Ba$_{2}$SnTiO$_{6}$ in Fm$\bar{3}$m by PBEsol (remark: doubtful: it includes the strain energy of another functional's geometry) => total-energy difference E − E_P4/mmm -13.43 meV atom⁻¹